* reaction of [Zn(NH₂OH)₂(H₂O)₄]²⁺ with NH₂OH in water to give [Zn(NH₂OH)₃(H₂O)₃]²⁺ and H₂O, ligand, in any protonation state: hydroxylamine: PBE0-D3(BJ)/SMD//B3LYP-D4 with 12 explicit outer waters (remark: the same calculation in ωB97M-V/SMD missed its lab check; the method's mean absolute error on like measurements is 3.3 log units; a structure keeps a stray imaginary mode) common logarithm of the equilibrium binding constant at 25 °C 1.9
* bare Ge(100), with buckled dimers (p(2×2)), Cl atom (in Cl2P; bonded to P; one of 2 alike) of reacted PCl3 (split into Cl2P (on Ge) and Cl (on Ge)), coverage 0.78 per nm²: PBEsol ΔSCF on r²SCAN+rVV10 geometries (remark: not checked against measurements; other products may be lower; less sure, as electrons probably drifted into a level that the hole pulls down) Cl 2p3/2 XPS chemical shift referenced to the Cl atom bonded to P in the free PCl₃ molecule -2.26 eV
* aqueous hydrolysis of the Si–H bond of Si(OSiH₃)₂(SiH₃)–H with the help of H₃PO₄ (Si native oxide model cluster), associative attack at 1 molar etchant, with 3 more water molecules included explicitly: ωB97M-V/SMD//B3LYP-D4 (remark: this method missed its lab check) gas-phase electronic energy component of the Gibbs free energy of activation at 25 °C -2.6 kJ/mol, continuum solvation contribution to the Gibbs energy of activation at 25 °C 42.3 kJ/mol, vibrational zero-point term in the activation Gibbs energy at T = 25 °C -2.5 kJ/mol, thermal enthalpy component of the free energy barrier at 25 °C -5.2 kJ/mol, −TΔS contribution to ΔG‡ at 25 °C 71.0 kJ/mol
* amorphous InGaZnO₄ slab bearing 6.9 OH per square nanometer of surface, band of the O-H stretch of weakly hydrogen-bonded OH bonded to In and Zn (one mode per cell) at the reacting site after the step O-H* + O-SiH2(NEt2)* → (O)2SiH2* + HNEt2 (earlier: SiH2(NEt2)2 binds at O-H and loses NEt2 as HNEt2), cell covering 1.2 square nanometres: rev-vdW-DF2 (remark: such values missed their lab check in r2SCAN+rVV10; one small patch, and a learned potential made the glass; the product may have lower forms) ν̃_harm 3532 1/cm
* amorphous SiO₂ bearing 4.1 OH groups per square nanometer, O atom (in C3H7O2V; bonded to C and V; accepting an H bond from O) of the adsorbed product of the step O-H* + O-VO(OiPr)2* → (O)2VO(OiPr)* + iPrOH (earlier: VO(OiPr)3 binds at O-H and loses OiPr as iPrOH), adsorption density 0.69 nm⁻²: PBEsol ΔSCF on r²SCAN+rVV10 geometries (remark: not checked against measurements; one small patch, and a learned potential made the glass; the surface is metastable, as it has a lower form; the product may have lower forms) core-level O 1s binding-energy shift (relative to O bonded to C and V in gaseous VO(OiPr)3) 1.14 eV
* bimolecular gas-phase exchange HfHCl₃ + BH₃ → HfH₂Cl₂ + BH₂Cl: r²SCAN-D4//ωB97X-D3(BJ) (remark: not checked against measurements) ΔH_r(T = 298 K) 114.2 kJ/mol
* near-interface O vacancy complexed with 2 H atoms at o-Hf₀.₅Zr₀.₅O₂(100)/a-Al₂O₃, 0.7 Å into the a-Al₂O₃ from interface 1: HSE06 hybrid DFT (remark: one site in one model; this method missed its lab check) Fermi energy, from the orthorhombic Hf₀.₅Zr₀.₅O₂ VBM, at which charge states +2 and 0 are equally stable 3.84 eV
* ZnMgO₂ (space group Pmc2₁), Alᵢ center, ordered alloy, chemical potentials referenced to the elemental phases: r²SCAN with HSE06 band edges (remark: a lower state may be missing; an unsure finite-size correction; not checked against measurements) formation energy ΔE_f with the Fermi level at the center of the bandgap -1.88 eV, favored charge state for the Fermi level at the gap center 3 e
* the aqueous cleavage of the Ge-Ge bond of GeH(GeH3)(OH)-GeH3 (a cluster model of germanium) by F⁻ with NH4⁺, 3 further explicit waters, etchant at 1 mol/L, its parts already together, direct path with no adduct: PBE0-D3(BJ)/SMD//B3LYP-D4 (remark: this method missed its lab check; ωB97M-V's barriers for Ge and SiGe are far above those from measured etch rates) activation free energy at 25 °C (largest rise from the reactants or any earlier minimum) 128.8 kJ/mol, lg(k/s⁻¹) per bond from Eyring theory at 25 °C and c(preassociated etchant) = 1 mol/L -9.8
* short-circuited Ru(0001)/wurtzite Al₀.₆₇Sc₀.₃₃N(0001)/Ru(0001) capacitor, 8 cation planes thick, ordered alloy with zigzag chains of the rarer cation, hcp Ru strained to fit the film, abrupt single-domain model, with 1/3 N added for each outermost cation at its top interface, polarized toward the top interface, planes counted from the interface that the polarization points away from: r²SCAN+rVV10 (remark: not checked against measurements) polar cation–anion offset (out of plane, cation plane no. 7) 0.51 Å, polar cation–anion offset (out of plane, cation plane no. 8) 0.56 Å
* Al₃Nb (space group I4/mmm), Ga_Nb center, chemical potentials bounded by the elemental phases or spontaneous vacancy formation, competing compounds not considered: optB86b-vdW on r²SCAN geometries (remark: not checked against measurements) Ga impurity formation energy in the Nb-rich limit, referenced to bulk Ga 3.27 eV, Ga impurity formation energy in the Al-rich limit, referenced to bulk Ga 1.60 eV
* cubic Y₂O₃, nearest-neighbor Ca_Y–Ca_Y pair, charge -1, spin 1/2, on the Y site with 6 O at a mean 2.28 Å and the Y site with 6 O at a mean 2.28 Å, about C1 symmetry, nucleus: Y with 6 O at 2.23 to 2.32 Å, 2.32 Å from the atom with the most spin: PBEsol on HSE06 geometries (remark: this charge is never the stable one; the isotropic part lacks core polarization) ⁸⁹Y isotropic hyperfine coupling constant 5.72 MHz, anisotropic ⁸⁹Y hyperfine parameter b (A∥ = a + 2b) -0.24 MHz
* interstitial H near the interface of Si3N4 on the polar faces of GaN, 1.0 Å into the amorphous Si3N4 from interface 1, the Ga face, (0001), of GaN against Si3N4, bonded to 1 N at charge +1, bonded to 1 Si at charge -1: r2SCAN meta-GGA (remark: one site in one model; shallow levels aren't counted; the defect moves or rebonds away from this site) q(E_F = E_VBM), GaN 1 e, charge state with the lowest formation energy for E_F at the CBM of GaN -1 e
* ZnO, P_O center, spin-polarized, total moment 0 μB at charge state +7 and 1 μB at charge state +6: r2SCAN meta-GGA (remark: it has rearranged away from the named sites; the same atoms are lower as another defect; an unsure charge correction; one vibration describes it poorly; one charge would lose its carrier to a band; such values missed their lab check) S_HR in charge state +7, from the geometry of charge state +6 57, effective harmonic phonon energy of the q = +7 potential energy curve in the +7/+6 configuration coordinate diagram 16 meV, effective harmonic phonon energy of the q = +6 potential energy curve in the +7/+6 configuration coordinate diagram 22 meV
* elimination of one N(CH₃)₂ ligand from surface-bound Al(N(CH₃)₂)2(cyclopentadienyl), leaving Al(N(CH₃)₂)(cyclopentadienyl)* and N(CH₃)₂* on the Al-terminated (100) face of NiAl: harmonic transition-state theory on RPBE//rev-vdW-DF2 (remark: an adsorbate's ring lies on the surface, and has nearly left its metal) base-10 logarithm of the forward reaction rate constant in s⁻¹ at 200 °C 5.9, base-10 logarithm of the forward reaction rate constant in s⁻¹ at 300 °C 7.3, base-10 logarithm of the forward reaction rate constant in s⁻¹ at 400 °C 8.2, 300 °C reverse rate constant per site at unit coverages, log10(k/s⁻¹) 3.8
* CoCl₂ on the Si-terminated (111) surface of CoSi₂ precovered with 6.3 I/nm², 1.12 nm² of surface per periodic cell: rev-vdW-DF2 (remark: this method missed its lab check on clean surfaces; the layer rearranges into a lower form than its reference) adsorption energy ΔE_ads (exothermic negative) -2.74 eV, coverage-induced change in adsorption energy from the clean surface (positive if weaker) 0.82 eV
* β-Si₃N₄, C_Si center, spin-polarized, total moment 1 μB at charge state +1 and 0 μB at charge state 0: HSE06 hybrid DFT (remark: one vibration describes it poorly; from an extrapolated curve; such barriers missed their lab check, and real ones can be far lower) classical hole trapping barrier from configuration-coordinate potential energy curves, defect charge 0 before capture 0.32 eV, Marcus hole-capture barrier, q = 0 0.18 eV
* atomic oxygen on Rh(111) at a preadsorbed hfac coverage of 1.3 nm⁻², 1.57 nm² cell, hfac: hexafluoroacetylacetonate: optB88-vdW//rev-vdW-DF2 (remark: the same calculation in rev-vdW-DF2 missed its lab check on clean surfaces; the clean surface's cell may differ in width) coverage-induced change in adsorption energy from the clean surface (positive if weaker) 0.04 eV
* Si(100)(2×1) with two Cl atoms per dimer (one on each Si), etch step (*Si)2(*SiCl)SiCl + CF3(g) → (*Si)(*SiCl)SiCl(CF3) + *Si• (CF3• breaking the Si-Si back bond), computational cell spanning 1.18 nm² in the surface plane: transition-state theory on rev-vdW-DF2//r²SCAN+rVV10 (remark: r2SCAN+rVV10 missed its lab check on barriers; a higher saddle may lie on the way; a lower path may exist; semilocal DFT tends to lower or remove radicals' barriers) log₁₀[r(1 Torr, 25 °C)/s⁻¹] for reaction from the gas phase (r per free site) -11.3, log₁₀[r(1 Torr, 250 °C)/s⁻¹] for reaction from the gas phase (r per free site) -6.0, log₁₀[r(1 Torr, 600 °C)/s⁻¹] for reaction from the gas phase (r per free site) -3.0, log₁₀[k(25 °C)/s⁻¹] for reaction from the adsorbed complex -2.2
* rock-salt PbSe (space group Fm-3m), interstitial K, with the pure elements as reservoirs: HSE06 hybrid DFT (remark: a lower state may be missing; the guest may have taken a host atom's site; not checked against measurements) formation energy ΔE_f with the Fermi level at the center of the bandgap 0.78 eV, favored charge state for the Fermi level at the gap center 1 e, E_f(q = +1, E_F = E_VBM) 0.42 eV
* Au (space group Fm3̄m), Au-site Ga impurity at the 60° dislocation (b = 1/2⟨110⟩), 1/2⟨110⟩(111) slip system, dislocation line along ⟨110⟩, one defect every 8.7 Å along the dislocation: DFT (PBEsol) distance between Ga and its closest neighboring atom at the core 2.64 Å, q_Löwdin(Ga) at the dislocation core -1.08 e, distance of the lowest-energy site from the dislocation core centre 6.1 Å, excess Voronoi volume of its most stable site in the clean dislocation core 0.0 %
* a Ga vacancy near the interface of SiO2 on the polar faces of GaN, 3.9 Å into the GaN from interface 2, the N face, (000-1), of GaN against SiO2, at a site bonded to 4 N, Fermi level at the VBM of GaN, against α-Ga: HSE06 hybrid DFT (remark: one site in one model; the defect moves or rebonds away from this site; not converged with the cell's size; a hybrid's energy for a metal is a doubtful reference; not checked against measurements) ΔH_f (q = +2) 5.47 eV
* AlN, nearest-neighbor Ca_Al–Ga_Al pair, charge +1, spin 1, about C1 symmetry, nucleus: Ga with 4 N at 1.92 to 1.95 Å, part of the defect, 1.95 Å from the atom with the most spin: HSE06 hybrid DFT (remark: the isotropic part lacks core polarization) principal value of A(⁶⁹Ga) closest to zero -42.3 MHz, ⁶⁹Ga principal hyperfine coupling constant (second largest in magnitude) -44.9 MHz, ⁶⁹Ga A-tensor eigenvalue of largest magnitude -45.1 MHz
* Nb₄N₃ (space group I4/mmm), bound O–vacancy pair, with the vacancy on the Nb site,, the lowest of the inequivalent Nb sites, O next to 5 Nb, host N displaced off the lattice sites, including the vacancy's formation, O taken from H2O with release of H2, removed Nb referred to the pure element: r²SCAN+rVV10 on rescaled r²SCAN geometries (remark: not checked against measurements) heat of solution without zero-point correction 0.11 eV, heat of solution with the ZPE correction calculated in r2SCAN -0.12 eV
* single indium vacancy near the interface of fully strained In₀.₅Ga₀.₅As on (001)-oriented InP, 8.1 Å into the In0.5Ga0.5As from interface 1, at a site bonded to 4 As, Fermi level at the VBM of In0.5Ga0.5As, against tetragonal In: HSE06 hybrid DFT (remark: one site in one model; a hybrid's energy for a metal is a doubtful reference; not checked against measurements) ΔH_f (q = -1) 3.92 eV, ΔH_f (q = -2) 4.27 eV, ΔH_f (q = -3) 4.85 eV
* α-AlF₃(011̄2) plus one AlF₃ unit, ligand transfer F* + SiHCl(CH3)2 → Cl* + SiHF(CH3)2, which hands Cl to the added Al atom (originally bonded to 5 F), simulation cell with a 1.92 nm² cross-section parallel to the surface: HSE06-D3(BJ)//r²SCAN+rVV10 (remark: not checked against measurements) most strongly bound state energy found, relative to the isolated reactants -1.60 eV, ΔE from the most strongly bound state found to the isolated products 1.52 eV
* β-ZrF4(-111), reaction Zr(NH3)2* + 4 F* → Zr vacancy + ZrF4(NH3)2(g) at a top Zr atom (originally bonded to 6 F), 1.80 nm² cell: RPBE//r²SCAN+rVV10 (remark: not checked against measurements; a state may be metastable) etch product desorption energy 0.24 eV
* transfer of H from adsorbed Mo(N(CH₃)₂)4 to the surface, giving Mo(CH₃NCH₂)(N(CH₃)₂)3* and H*, on Mo(110) carrying 9.1 NH per nm², 1.75 nm² of surface per periodic cell: r²SCAN+rVV10//rev-vdW-DF2 (remark: the same calculation in rev-vdW-DF2 missed its lab check on clean surfaces' barriers; the layer has a lower arrangement that the search missed; the layer rearranges into a higher form than its reference, and a lower one may exist) E_TS relative to the gas-phase reactant -1.22 eV, transition-state energy relative to that on the clean surface, both referenced to the gas phase 2.75 eV
* adsorbate-free Pt(111), C atom (bonded to H and 2 C, and to Pt of the surface; one of 3 alike) of intact adsorbed pyridine, adsorption density 0.94 nm⁻²: PBEsol ΔSCF on r²SCAN+rVV10 geometries (remark: not checked against measurements) core-level C 1s binding-energy shift (relative to C bonded to H and 2 C in gaseous pyridine, a mean over 3 such atoms, after adding the adsorbate-free surface's work function) -0.64 eV
* the aqueous cleavage of the Sc-N bond of Sc(OH)F(H2O)-NHSc(OH)2(H2O) (a cluster model of ScN) by H2O2 (keeping its O-O bond), 3 further explicit waters, etchant at 1 mol/L, a path on which the metal first binds the new group: PBE0-D3(BJ)/SMD//B3LYP-D4 (remark: this method missed its lab check; the change with temperature is unreliable; the metal has fewer neighbors than in many solids, so may react far more easily than its film; the metal may hold too few waters; ωB97M-V's barriers on metals are below measured ones; forms with a further bridge, which can be much lower, were left out) log10 k (Eyring, per bond, k in s⁻¹, 80 °C, 1 M etchant) 6.0
* RhAl (space group Pm-3m), in shear on (110) along [1-11], other stresses relaxed: r2SCAN meta-GGA strain perpendicular to the slip plane at a shear strain of 1.4% 0.0 %, strain perpendicular to the slip plane at a shear strain of 3.5% 0.2 %, strain perpendicular to the slip plane at a shear strain of 7% 0.8 %, strain perpendicular to the slip plane at a shear strain of 10.5% 1.4 %, strain perpendicular to the slip plane at a shear strain of 14% 2.0 %, strain perpendicular to the slip plane at a shear strain of 17.5% 2.7 %
* amorphous oxide with a metal composition of In:Ga:Zn = 3:1:2, Zn atom (bonded to 5 O; 2.99 Å from the defect) at an O vacancy with one H 3.6 Å away (charge -1; as H on metal; the missing O was bonded to 3 In and 1 Ga; the metals nearest to the vacant site are Zn at 1.5 Å, Ga at 1.6 Å, In at 2.5 Å, Zn at 2.8 Å and Zn at 3.5 Å): HSE06 on r²SCAN geometries (remark: such values missed their lab check; a learned potential made the glass; it may ionize in a larger cell; metals trap two of the electrons, and in HSE06 such forms are almost never as stable as charge +1) C_Q (e²qQ/h) of ⁶⁷Zn -18.0 MHz